crystal & symmetry & case & method & remark & substitution energy E$_{sub}$ [eV] \\
\hline
cubic BaSnO3 & Pm-3m & Li substituting for Sn, 1 in 8 & PBEsol & - & 5.2 \\
half-Heusler TiPtGe & - & substitutional magnesium impurity at the germanium site, substitution level 1/8 & HSE06 & doubtful: it includes the strain energy of another functional's geometry & 2.1 \\
In2 P2 Sr1 & R$\bar{3}$m & substitutional arsenic impurity at the phosphorus site, substitution level 1/14 & r2SCAN & - & 0.0 \\
β-ZrSi & - & substitutional lead impurity at the silicon site, substitution level 1/12 & r2SCAN+SOC & - & 2.5 \\